DFT results

At the HISS level, N-for-O substitution near the interface of a-SiO2 capping a-InGaZnO4 (model 2) (a-InGaZnO4 side of interface 1, d = 1.5 Å) (remark: one site in one model; the defect moves or rebonds away from this site; an unsure charge correction; the same calculation in HSE06 missed its lab check) shows a defect level (+4/+1) above E_V of a-InGaZnO4 of 2.37 eV and a defect level (+4/0) above E_V of a-InGaZnO4 of 2.40 eV.
According to r²SCAN, Fe on Ga's site near the interface of amorphous Al2O3 on amorphous InGaZnO4 (0.4 Å into the amorphous InGaZnO4 from interface 2, at a site bonded to 5 O) (remark: one site in one model; one charge is only metastable; the glass itself may hold the carrier) has a defect level (0/-1) above E_V of a-InGaZnO4 of 2.28 eV.
At the r²SCAN level, O interstitial near the amorphous HfO2/amorphous InGaZnO4 interface (on the amorphous InGaZnO4 side of interface 1 at 0.7 Å, 1 In + 1 O neighbours in the +1 state and 1 Ga + 1 In + 1 Zn in the -2 state) (remark: one site in one model; the glass itself may hold the carrier; the same calculation in HSE06 missed its lab check) shows a defect level (+1/0) above E_V of a-InGaZnO4 of 0.56 eV.